Simulation summary

When Mg4SSe2Te (C2/m) is calculated with PET-OMAD-S (machine-learned potential) (remark: without LO-TO splitting), the highest phonon wavenumber at q = 0 (without LO–TO splitting) is 316 1/cm.